Q: What does r²SCAN give for IrSbSe (Pmn21)?
A: The magnetic moment per atom is 0.00 Bohr magnetons per atom.